First-principles data

r²SCAN+rVV10 run on wurtzite GaN co-doped with Sr (16.7% of cation sites) and Sn (16.7% of cation sites), stress-free, Ga32Sr8Sn8N48 SQS supercell, one configuration finished: Q_Bader(Ga), mean = 1.63 e, Q_Bader(Sr), mean = 1.45 e, Q_Bader(Sn), mean = 1.98 e, Q_Bader(N), mean = -1.66 e
r²SCAN+rVV10 run on layered hexagonal (held flat) GaN with Zn on 8.33% of the cation sites and Ti on 8.33% of the cation sites, clamped to the wurtzite phase's (0001) plane at -2% biaxial strain, one quasi-random Ga40Zn4Ti4N48 cell finished: Q_Bader(Ga), mean = 1.69 e, Q_Bader(Zn), mean = 1.10 e, Q_Bader(Ti), mean = 2.06 e, Q_Bader(N), mean = -1.67 e